DFT results

formula & space group & case & functional & remark & result \\
\hline
NiVGe$_2$Si$_2$ & F222, #22 & - & r2SCAN & - & density of states within about 0.2 eV of the Fermi energy 0.723 states/eV per atom \\
SnIn & P6$_3$/mmc, #194 & -0.5% biaxial strain in the (11-20) plane & PBE+D3(BJ) & doubtful & density of states within about 0.2 eV of the Fermi energy 0.563 states/eV per atom; mean magnitude of the group velocity on the Fermi surface 10.60 10⁵ m/s \\
NbSiO$_4$ & Cmmm, #65 & at 3 GPa & PBEsol & - & density of states within about 0.2 eV of the Fermi energy 0.206 states/eV per atom \\
PdHfSe$_4$ & P2/m, #10 & - & r2SCAN+rVV10 & doubtful & density of states within about 0.2 eV of the Fermi energy 0.138 states/eV per atom \\